[AMSET (r²SCAN's bands fitted to HSE06's, with spin-orbit coupling)] ZnBe₄S₅ [I4̄], temperature: 900, bands: hse06, carriers: holes, doping: 19: relative contribution of polar optical phonons to hole scattering in the pure crystal at 900 K = 88 %, hole POP scattering rate at 900 K (undoped crystal) = 232.6 per ps, p-type conductivity at p = 10¹⁹ cm⁻³ and 900 K (AMSET) = 13 S/cm, AMSET thermopower at 900 K for 10¹⁹ cm⁻³ hole doping = 540 μV K⁻¹